formula	space group	theory	result
ordered Rb0.5K0.5CaSb	P4mm, No. 99	GGA-PBEsol	elastic constant C33 31.33 GPa; elastic constant C44 6.18 GPa; isotropic Poisson ratio (VRH) 0.291; longitudinal wave velocity of the polycrystalline aggregate 3.177 km s⁻¹; transverse wave speed cT in a polycrystalline solid 1.725 km s⁻¹; ΘD (elastic) 169.1 K
Ba3BeN2O	P4/mmm, No. 123	HSE06 hybrid DFT	elastic constant C33 142.1 GPa; elastic constant C44 5.93 GPa; isotropic Poisson ratio (VRH) 0.373